crystal & space group & case & theory & work function [eV] \\
\hline
TiV$_4$W & C2/m & (40$\bar{1}$) facet & r²SCAN & 3.74 \\
Th2Hg & I4/mcm & (112) surface & r²SCAN & 3.46 \\
L12 ScPt$_3$ & - & (110) facet & r²SCAN & 4.49 \\
MnAl12 & Im-3 & (111) surface & r²SCAN & 4.26 \\
ZrZn3 & P63/mmc & (11-20) surface & r²SCAN & 4.36 \\
Sc$_3$Cu$_4$Ge$_4$ & Immm & (121) facet & r²SCAN & 4.33 \\
BaAl4 & I4/mmm & (101) surface & r²SCAN & 2.41 \\
Sc$_3$Ni$_2$ & P$\bar{1}$ & (010) facet, nonmagnetic calculation & r²SCAN & 3.33 \\
Zr2V3Si4 & Pnma & (031) surface & r²SCAN & 4.43 \\
ZrTi$_2$Ge & P4$_2$/n & (100) facet & r²SCAN & 3.56 \\
SrMgNi$_2$ & Pmma & (001) facet, nonmagnetic calculation & r²SCAN & 3.17 \\
LiCu & Fd$\bar{3}$m & (110) facet & r²SCAN & 3.49 \\
HfNb$_2$Mo & Immm & (015) facet & r²SCAN & 3.85 \\
ZrCu$_2$Si$_2$ & I4/mmm & (110) facet & r²SCAN & 4.57 \\
Zr$_2$Te$_3$ & R$\bar{3}$ & (0001) facet & r²SCAN+rVV10 & 3.51 \\
Ag$_3$Al & P4/nmm & (104) facet & r²SCAN & 4.36 \\